{"formula": "β-Si3N4(10-10) with 4.5 NH2 and 4.5 NH per nm²", "case": "band of the rock of NH2 bonded to Si (6 modes per cell) at the reacting site before the step N-H* + HfCl4 → N-HfCl3* + HCl, 1.3 nm² cell", "xc": "rev-vdW-DF2", "remark": "not checked against measurements", "IR band intensity per simulation cell (electric field along the surface normal) [km/mol]": 1.2}
{"formula": "α-cristobalite SiO₂(101) with a single-silanol density of 4.9 nm⁻²", "case": "band of the O-C stretch of CH3 bonded to O (mixed with the Hf-O stretch of O bonded to C and Hf; the higher in wavenumber of 2 such; one mode per cell) at the reacting site after the step O-Hf(OMe)3* + H2O → O-Hf(OH)(OMe)2* + MeOH (earlier: Hf(OMe)4 monomer binds at O-H and loses OMe as MeOH), lateral cell size 1.6 nm²", "xc": "PBEsol", "remark": "not checked against measurements; the product may have lower forms", "IR band intensity per simulation cell (electric field along the surface normal) [km/mol]": 180}
{"formula": "hydroxylated α-Al₂O₃(0001) slab bearing 15.3 bridging OH per square nanometer of surface", "case": "band of the rock of CH3 bonded to Si (4 modes per cell) at the reacting site after the step O-H* + SiMe2(NMe2)2 → O-SiMe2(NMe2)* + HNMe2, lateral cell size 1.4 nm²", "xc": "PBEsol", "remark": "not checked against measurements; the product may have lower forms; rough, from few k-points", "IR intensity per cell summed over both in-plane directions [km/mol]": 930}
{"formula": "a-InGaZnO₄ (6.9 OH/nm²)", "case": "band of the umbrella of CH3 bonded to C (mixed with the wag of CH2 bonded to C and N; 2 modes per cell) at the reacting site before the step O-SiH2(NEt2)* + H2O → O-SiH2(OH)* + HNEt2 (earlier: SiH2(NEt2)2 binds at O-H and loses NEt2 as HNEt2), lateral cell size 1.2 nm²", "xc": "PBEsol", "remark": "not checked against measurements; one small patch, and a learned potential made the glass; rough, from few k-points", "IR intensity per cell summed over both in-plane directions [km/mol]": 23}
{"formula": "aminated monoclinic HfO₂(001) with 3.8 bridging NH₂ and 3.8 bridging OH per nm²", "case": "band of the bend of OH bonded to two Hf (the highest in wavenumber of 3 such; one mode per cell) at the reacting site after the step N-H* + HfCl4 → N-HfCl3* + HCl, lateral cell size 1.1 nm²", "xc": "PBEsol", "remark": "not checked against measurements; the product may have lower forms; rough, from few k-points", "IR intensity per cell summed over both in-plane directions [km/mol]": 130}
{"formula": "otherwise H-terminated Si(110)", "case": "band of the symmetric Ge-Cl stretch of Cl bonded to Ge (mixed with the Ge-Si stretch of Si bonded to Ge and three Si; motion of the slab's own bonds; one mode per cell) at the reacting site after the step GeCl4(g) → GeCl3* + Cl* (at two bonded surface atoms (bare Si and bare Si)), lateral cell size 1.3 nm²", "xc": "r2SCAN+rVV10", "remark": "not checked against measurements; the product may have lower forms; less sure, as it couples to atoms that were held", "IR band intensity per simulation cell (electric field along the surface normal) [km/mol]": 7.5}
{"formula": "bare Ru(0001) surface", "case": "band of the in-plane vibration of H bonded to three Ru (mixed with the up-and-down vibration of H bonded to three Ru; the highest in wavenumber of 3 such; one mode per cell) at the reacting site after the step SiH2Cl* → SiH2* + Cl* (earlier: SiH2Cl2 dissociates at its bond to Cl), lateral cell size 1.0 nm²", "xc": "rev-vdW-DF2", "remark": "not checked against measurements; two H had left the Si atom beforehand, which the equation doesn't show; the product may have lower forms", "IR band intensity per simulation cell (electric field along the surface normal) [km/mol]": 0.1}
{"formula": "bare (101̄0) surface of AlN", "case": "band of the C-H stretch of CH3 bonded to N (the highest in wavenumber of 6 such; one mode per cell) at the reacting site after the step Hf(NMe2)4 → Hf(NMe2)3* + NMe2*, lateral cell size 0.9 nm²", "xc": "PBEsol", "remark": "not checked against measurements; the product may have lower forms", "IR band intensity per simulation cell (electric field along the surface normal) [km/mol]": 0.5}
{"formula": "bare Mo(110) surface", "case": "band of the wag of CH2 bonded to C and three Mo (one mode per cell) at the reacting site before the step Et* → CH2=CH2* + H* (earlier: Et is adsorbed alone), lateral cell size 1.1 nm²", "xc": "r2SCAN+rVV10", "remark": "not checked against measurements", "IR band intensity per simulation cell (electric field along the surface normal) [km/mol]": 1.7}
{"formula": "clean wurtzite ZnO(101̄0)", "case": "band of the Mo-O stretch of O bonded to Mo and Zn (one mode per cell) at the reacting site after the step MoO2Cl2 → MoO2Cl* + Cl*, lateral cell size 1.3 nm²", "xc": "r2SCAN+rVV10", "remark": "not checked against measurements; the product may have lower forms", "IR band intensity per simulation cell (electric field along the surface normal) [km/mol]": 1.7}
{"formula": "otherwise H-covered Ge(110)", "case": "band of the Ge-H stretch of GeH bonded to two Ge (one mode per cell) at the reacting site after the step GeH3* → GeH* + H2(g) (at two bonded surface atoms (Ge-GeH3 and Ge-H)), 1.4 nm² cell", "xc": "r2SCAN+rVV10", "remark": "not checked against measurements; the product may have lower forms", "IR band intensity per simulation cell (electric field along the surface normal) [km/mol]": 6.5}
{"formula": "bare Ir(111) surface", "case": "band of the umbrella of CH3 bonded to N (mixed with the antisymmetric deformation of CH3 bonded to N; 7 modes per cell) at the reacting site after the step Hf(NMe2)4 → Hf(NMe2)3* + NMe2*, lateral cell size 1.0 nm²", "xc": "r2SCAN+rVV10", "remark": "not checked against measurements; the product may have lower forms", "IR band intensity per simulation cell (electric field along the surface normal) [km/mol]": 2.1}
{"formula": "bare InAs(110)", "case": "band of the C-H stretch of CH3 bonded to N (the higher in wavenumber of 2 such; 2 modes per cell) at the reacting site after the step SiMe3(NMe2) → SiMe3* + NMe2*, 1.6 nm² cell", "xc": "rev-vdW-DF2", "remark": "not checked against measurements; the product may have lower forms", "IR band intensity per simulation cell (electric field along the surface normal) [km/mol]": 93}